DFT results

| crystal | symmetry | method | result |
|---|---|---|---|
| tetragonal InPt2Sr5 | No. 140 | r²SCAN | ρλ product along the least favorable axis 62.8 ×10⁻¹⁶ Ω m² |
| rhombohedral S2SnTi | No. 166 | HSE | theoretical bandgap 0.00 eV |
| RbAg2SbCl6 | R3 | r2SCAN+rVV10 | volume 27.6 Å^3/atom |
| LuOAt | P4/nmm | r2SCAN+rVV10 | electron DOS effective mass 3.0 m₀; Nc at 300 K 1.3e+20 per cm³; energy of the next conduction band above the lowest one 0.00 eV; hole mass 0.51 m₀; hole density-of-states effective mass 3.2 m₀; Nv at 300 K 1.5e+20 per cm³ |
| SrAl | Cmcm | r²SCAN | interband ε2 at 3 eV 6.4; interband ε2 at 5 eV 4.0 |
| cubic Cs2O6PuSr | No. 225 | r2SCAN + spin-orbit coupling | valence-band spin splitting Δv 0.00 meV; linear-in-k valence-band spin-splitting parameter 0.00 eV Å; conduction-band spin splitting Δc 0.00 meV; conduction-band spin-splitting constant α 0.00 eV Å |
| wurtzite CdS | P63mc | r2SCAN+rVV10 | per-atom electron population of the occupied Cd(4d) states 10; cadmium 4d band centre (filled states only, valence band top at zero) -7.55 eV; per-atom electron population of the occupied S(3p) states 5.2; sulfur 3p band centre (filled states only, valence band top at zero) -2.01 eV |
| triclinic AgBrCl2Cu | No. 2 | r2SCAN+rVV10 | electron effective mass m* 16.00 m₀ |